Simulation summary

compound & case & theory & remark & trap energy E$_{T}$ − E$_{V}$ for the +1/0 transition, with E$_{V}$ of 4H-SiC [eV] \\
\hline
hydrogen at an interstitial site near the interface of nitrided SiO$_{2}$ with the polar basal faces of 4H-SiC & 1.2 Å into the amorphous SiO2 from interface 2, the C face, (000-1), of 4H-SiC against nitrided SiO2, bonded to 1 N at charge +1, bonded to 1 O at charge -1 & HISS & one site in one model; a metastable level in HSE06; the H stays a proton, with its electrons on the stack's own atoms; its depth differs with its charge; the same calculation in HSE06 missed its lab check & 2.65 \\